Calculated properties

Task: estimate the TPSS result for Pb3STeSe (space group Cmcm, No. 63) (remark: doubtful: it includes the strain energy of another functional's geometry).
Answer: energy of mixing ΔE_mix (reference states: Pb3SSe2 and Pb3STe2, both in space group I4/mmm) 15.18 meV per atom